{"compound": "gamma′-AlNi3", "method": "HSEsol", "Debye temp. [K]": 533, "measured": "Debye temperature = 438 K (from elastic constants, Leibfried method)"}
{"compound": "cubic H2Lu", "method": "HSE06 hybrid DFT", "Debye temp. [K]": 396, "measured": "Debye temperature = 361 K"}